Simulation summary

## Y₅Co₂O₁₂ [P1]
r²SCAN+U and HSE06 results
strongest infrared line: 580 cm-1
strongest infrared line's intensity: 1545 km/mol
total infrared intensity: 18380 km/mol
highest polar longitudinal frequency: 721 cm-1

## CrO₂F₂ [P2₁/c]
r²SCAN+rVV10 and r²SCAN results
strongest infrared line: 654 cm-1
strongest infrared line's intensity: 315 km/mol
total infrared intensity: 1427 km/mol
highest polar longitudinal frequency: 1113 cm-1

## TmP5 [P21/m]
DFT (r2SCAN) results
strongest infrared line: 481 cm-1
strongest infrared line's intensity: 171 km/mol
total infrared intensity: 627 km/mol
highest polar longitudinal frequency: 487 cm-1

## TaFeRuAl [F-43m]
DFT (r2SCAN) results
strongest infrared line: 197 cm-1
strongest infrared line's intensity: 2240 km/mol
total infrared intensity: 3891 km/mol
highest polar longitudinal frequency: 361 cm-1